Computed values

RPBE+D4 run on diffusion of the Si vacancy along the coincidence interface of B20 CoSi(001) with two sheets of graphene, commensurate 4:15 surface cells, θ = 15°, ε(graphene) = 0.8%, -3% (remark: the same calculation in r2SCAN missed its lab check; an idealized interface; the defect probably lies lower away from the interface; not relaxed in its magnetic state; its dispersion energy is unsure; the interface was relaxed in a higher electronic state) finished: segregation energy from the same defect in bulk CoSi (negative if bound) = -0.78 eV
DFT-PBEsol run on diffusion of the Co vacancy along the coincidence interface of B20 CoSi(001) with N-terminated TiN(111), coincidence-site match of 6:15 surface cells, θ = 0°, TiN strain 1.5%, -2.4% (remark: the same calculation in r2SCAN missed its lab check; an idealized interface; not relaxed in its magnetic state; the interface was relaxed in a higher electronic state) finished: segregation energy from the same defect in bulk CoSi (negative if bound) = -0.81 eV